First-principles data

1. MoSi2 [I4/mmm], Ru on Si's site, rich limits set by the pure elements or spontaneous vacancies, ignoring other compounds: PBEsol on r²SCAN geometries (remark: not checked against measurements; may not be converged with the cell's size) heat of solution of bulk ruthenium at the Mo-rich limit 2.72 eV, heat of solution of bulk ruthenium at the Si-rich limit 3.62 eV
2. TiN [Fm-3m], Ni on Ti's site, rich limits set by the pure elements or spontaneous vacancies, ignoring other compounds: optB86b-vdW on r²SCAN geometries (remark: not checked against measurements; may not be converged with the cell's size) heat of solution of bulk nickel at the Ti-rich limit 3.83 eV, heat of solution of bulk nickel at the N-rich limit 1.32 eV